We ran SevenNet-0 (machine-learned potential) on a neutral I interstitial in SbSeI (Pnma) (24-atom cell, from the pure elements) (remark: doubtful: it includes the strain energy of another functional's geometry) and found that its E_f is 1.69 eV.

When the (1 1 1) surface of Mn (No. 225) (film 6.1 angstroms in thickness) is calculated with RPBE (remark: doubtful: it includes the strain energy of another functional's geometry), the surface energy is 2.71 J/m^2.

When the (0 1 0) surface of TiSi (No. 65) (film 12.4 angstroms in thickness) is calculated with PBEsol, the E_vac − EF is 3.65 eV.

When WN (phase not stated) is measured, the work function is 5 eV (capacitor top electrode material). We ran PBEsol on the (10-10) surface of WN (No. 186) (film 5.1 angstroms in thickness) and found that its E_vac − EF is 5.21 eV.